a shorted capacitor of polar (Pca21) Hf0.5Zr0.5O2 (001) between Mo(110) electrodes, 8 cation planes thick, ordered alloy, bcc Mo strained to fit the film, abrupt single-domain model, polarization counted from cubic fluorite, with Ta in place of all the outermost cations and 1/2 O added for each outermost cation at its top interface, polarized toward the top interface | RPBE on r²SCAN+rVV10 geometries (remark: the same calculation in HSE06 missed its lab check) | conduction-band offset from the electrode Fermi level (P toward the interface): 1.18 eV
RhHCl<sub>2</sub> + BH<sub>3</sub> → RhH<sub>2</sub>Cl + BH<sub>2</sub>Cl (gas-phase ligand exchange) | r²SCAN-D4//ωB97X-D3(BJ) (remark: not checked against measurements) | ΔH of reaction at 298 K: -51.6 kJ mol⁻¹
HfO<sub>2</sub>/Si(001), Si atom (bonded to 1 O at 1.72 Å and 2 Si at 2.40 to 2.42 Å; 2.1 Å from the defect's centre; 0.3 Å into the Si from the interface) at an O vacancy with added 2 H (charge +2; 1.4 Å into the amorphous HfO2 from the interface) in a stack | HSE06 (remark: one small model of the interface; the passivant doesn't stay bonded at the defect) | ground-state intrinsic atomic orbital (IAO) charge on the silicon atom: 0.43 e
hydroxylated alpha-Al<sub>2</sub>O<sub>3</sub> (0001) carrying 15.3 × 10¹⁴ bridging OH/cm², band of the bend of OH bonded to two Al (mixed with the symmetric Mo-O stretch of O bonded to two Al and Mo; the 3rd highest in wavenumber of 3 such; 2 modes per cell) at the reacting site after the step O-H* + (O)2MoF4* → (O)3MoF3* + HF (earlier: MoF6 binds at O-H and loses F as HF, then the grafted group loses F as HF to another O-H), 1.4 nm² surface cell | r²SCAN+rVV10 (remark: such values missed their lab check in r2SCAN+rVV10; the product may have lower forms) | ω<sub>harm</sub> (intensity-weighted mean): 831 cm^-1
reaction Rh(EtCp)(chd)* → Rh(cyclo[CH2CHCHCHCHCH])(EtCp)* + H* on Rh(111) precovered with 1.3 (EtCp) per nm², 1.57 nm² cell, chd: 1,3-cyclohexadiene | harmonic transition-state theory on rev-vdW-DF2 (remark: this method missed its lab check on clean surfaces' barriers; any barrier to entering the layer is left out; may be too fast, as any rise to the separated fragments isn't counted) | log10 γ (reaction probability per gas-phase collision with the surface, no blocking by the layer, 300 °C): -0.3
hydroxylated α-cristobalite SiO<sub>2</sub>(101) (single silanols, 4.9 OH/nm²), reaction O-AlEt2* + H2O2 → O-AlEt(OOH)* + C2H6 (co-reactant's ligand exchange; following O-H* + AlEt3 → O-AlEt2* + C2H6; the grafted Al is bonded to one O and one OH of the surface), cell area 1.63 nm² | RPBE//r²SCAN+rVV10 (remark: not checked against measurements; includes a rearrangement after desorption) | gaseous product desorption energy: -0.52 eV
m-HfO<sub>2</sub>, (Si<sub>Hf</sub> + Sc<sub>Hf</sub>) complex, defect charge of -1 | r2SCAN | Bader charge of one Hf atom 4.3 Å from the defect center: 2.65 e | Bader charge of one O atom 4.3 Å from the defect center: -1.30 e | Bader charge of one Hf atom 4.4 Å from the defect center: 2.64 e | Bader charge of one Hf atom 4.9 Å from the defect center: 2.65 e
TS1 for Sn-O cleavage of Sn(OH)<sub>3</sub>-OSn(OH)<sub>3</sub> (SnO<sub>2</sub> cluster model) by HF + H<sub>3</sub>O⁺ in aqueous solution, 3 further explicit waters, etchant at 1 mol/L, its parts already together, a path on which the metal first binds the new group; at this point: Sn-F forms and 2 H transfers | ωB97M-V/SMD//B3LYP-D4 | Wiberg index of the scissile Sn–O bond to the leaving group: 0.38 | IAO-derived charge of the tin center: 1.98 e | intrinsic atomic orbital (IAO) charge of the departing oxygen: -0.84 e | WBI of the forming Sn–F bond: 0.04
hydroxylated wurtzite ZnO(0001), with 5.6 bridging OH per nm², surface Zn atom (bonded to 3 O, and to N of the adsorbate; 1.3 Å below the adsorbate-free surface's top heavy atom) beside intact adsorbed trisilylamine, coverage 0.92 per nm² | PBEsol ΔSCF on r²SCAN+rVV10 geometries (remark: its lab check passed, but had no case like this; the slab has an unscreened polarization field; the slab's own field lowers the top's lines by roughly 0.2 eV against the substrate's; its calibration, in a metal, may not carry over; at best metastable, as a reacted form is lower; a bond of the surface opens) | BE(Zn 2p3/2) relative to E<sub>vac</sub> of the surface prior to adsorption (single-line experimental calibration): 1024.48 eV
amorphous In-Ga oxide (In:Ga = 3:1), Ga atom (bonded to 4 O; 3.43 Å from the defect) at an O vacancy holding one H (charge +1; as H on metal; the missing O was bonded to 2 In and 2 Ga; nearest metals Ga at 1.9 Å, In at 2.3 Å, Ga at 2.4 Å, In at 2.5 Å and Ga at 3.4 Å) | r2SCAN (remark: such values missed their lab check; a learned potential made the glass; the structure isn't a minimum in HSE06; includes a lasting rearrangement of the glass) | quadrupole interaction constant C_Q of the ⁷¹Ga nucleus: 14.1 MHz | asymmetry η<sub>Q</sub> of the quadrupole coupling tensor: 0.39
amorphous-phase In<sub>2</sub>O<sub>3</sub>, O atom (of a hydroxyl; neighbours In at 2.22 Å (which has 6 O), In at 2.25 Å (6 O), In at 2.27 Å (6 O); H at 0.985 Å; 0.98 Å from the defect) at interstitial H (charge +1; as a hydroxyl; nearest metals In at 2.4 Å, In at 2.7 Å, In at 2.8 Å, In at 2.9 Å and In at 3.7 Å) | LAK ΔSCF on r²SCAN geometries (remark: a learned potential made the glass; without the cell's charged background, about 0.2 eV higher per unit of positive charge) | O 1s BE shift vs. mean O BE of the defect-free film: 1.78 eV
AlH(iPr-amd) adsorbed on Al-terminated NiAl(100), iPr-amd: N,N'-diisopropylacetamidinate | rev-vdW-DF2 (remark: this method missed its lab check) | reaction energy to form it from solid aluminum and gaseous CH<sub>4</sub>, NH<sub>3</sub> and H<sub>2</sub>: 3.54 eV